DFT results

Crystal & Space group & Method & Remark & Magnetic moment per atom [Bohr magnetons per atom] \\
\hline
triclinic Cu$_2$Zn$_2$Ge$_3$I$_{12}$ & P-1, no. 2 & r2SCAN+rVV10 & - & 0.0 \\
rhombohedral titanium tantalum nitride TiTaN$_3$ & R3c, no. 161 & r2SCAN & - & 0.0 \\
orthorhombic vanadium telluride V$_2$Te & Pmmn, no. 59 & r2SCAN & - & 0.0 \\
monoclinic InAs$_2$O$_6$ & P2$_1$/c, no. 14 & HSE06 & - & 0.0 \\
PdSn3V16O48 & P2 & r2SCAN & - & 0.0 \\
trigonal nickel tin bromide Ni$_2$SnBr$_6$ & P-31c, no. 163 & r2SCAN+rVV10 & - & 0.0 \\
cubic Th$_{16}$Au$_{17}$In$_{15}$ intermetallic & I-43m, no. 217 & r2SCAN & - & 0.0 \\
monoclinic CsHf$_4$O$_7$N & C2/c, no. 15 & r2SCAN & - & 0.0 \\
monoclinic LiBaLaWO$_6$ & P2$_1$, no. 4 & HSE06 & - & 0.0 \\
CoNi2OsIr4Pt2 & P4/mmm & r2SCAN & the magnetic order is undecided & 0.0 \\
orthorhombic Sc$_4$GeTe$_3$ & Cmmm, no. 65 & r2SCAN & - & 0.0 \\
hexagonal radium cerium osmium oxide Ra$_2$CeOsO$_6$ & P6$_3$/mmc, no. 194 & r2SCAN & - & 0.0 \\
orthorhombic Sc$_3$Ir intermetallic & Cmcm, no. 63 & r2SCAN & - & 0.0 \\
triclinic LiCa$_2$IBr$_2$ClF & P1, no. 1 & r2SCAN+rVV10 & - & 0.0 \\
monoclinic lithium holmium copper oxide Li$_7$Ho$_8$CuO$_{16}$ & Pm, no. 6 & r2SCAN & 4f moments left out & 0.0 \\
monoclinic Tl$_{31}$Bi(P$_2$O$_7$)$_8$ & Cm, no. 8 & r2SCAN & - & 0.0 \\
trigonal Cu$_2$SbS & P-3m1, no. 164 & r2SCAN & - & 0.0 \\
Zr11NbSn6 & P-31m & r2SCAN & the magnetic order is undecided & 0.0 \\
Ag$_2$NdCa$_2$ & P4/mbm & r2SCAN & 4f moments left out & 0.0 \\
triclinic Li$_{18}$(AsO$_5$)(AsO$_4$)$_5$ & P1, no. 1 & r2SCAN+rVV10 & - & 0.0 \\
orthorhombic barium palladium zirconium oxide Ba$_4$Pd$_2$ZrO$_8$ & Immm, no. 71 & HSE06 & - & 0.0 \\
monoclinic aluminium tetraoxycarbide & P2$_1$, no. 4 & r2SCAN & - & 0.0 \\
MgPdTe & F-43m & r2SCAN+rVV10 & - & 0.0 \\
trigonal dithallium sulfide & P31m, no. 157 & r2SCAN & - & 0.0 \\
tetragonal TiWCo$_6$ intermetallic & P4/mmm, no. 123 & r2SCAN & - & 0.5 \\
monoclinic scandium magnesium silicide Sc$_3$Mg$_{12}$Si & P2$_1$/m, no. 11 & r2SCAN & - & 0.0 \\
triclinic Na$_{20}$Ag$_3$InGe$_8$Se$_{28}$ & P1, no. 1 & HSEsol & - & 0.0 \\
tetragonal lanthanum gallium nitride LaGaN$_2$ & P4/nmm, no. 129 & r2SCAN & - & 0.0 \\
Ta5Nb4Cd3P6S6 & P-62m & r2SCAN & - & 0.0 \\
tetragonal LaNiGa intermetallic & P4/nmm, no. 129 & PBEsol & - & 0.0 \\
Ca4IrGa12 & Im-3m & r2SCAN & - & 0.0 \\
orthorhombic potassium niobium nitride KNbN$_2$ & Pbca, no. 61 & r2SCAN & - & 0.0 \\